Within DFT (PBEsol), CdSiN2 [I-42d] (at 15 GPa) is found to have a static permittivity of 10.0.